{"formula": "Ba2CoN2(001) surface", "sg": "I4/mmm", "case": "12.7 Å thick layer", "xc": "DFT-LDA", "net magnetic moment [μB/atom]": 0.20}
{"formula": "LaPtAs", "case": "(110) thin film, thickness: approx. 7 Å, indexing: ordered cell, substitution: Y for outermost La", "xc": "r2SCAN meta-GGA", "electron affinity [eV]": 3.93}
{"formula": "NiB", "sg": "C2/c", "case": "neutral boron on the nickel site (BNi), 32 atoms per supercell", "xc": "r2SCAN meta-GGA", "mean outward shift of the defect site's first shell of neighbours [Å]": -0.059, "largest shift of a host atom [Å]": 0.183}
{"formula": "Hf6FeAs2", "sg": "P-62m", "xc": "r2SCAN meta-GGA", "density [g/cm³]": 12.65, "mean distance to the nearest neighbour [Å]": 2.711, "lattice constant a [Å]": 7.450, "lattice constant c [Å]": 3.487, "mean distance from Hf to its 2 nearest neighbours [Å]": 2.693}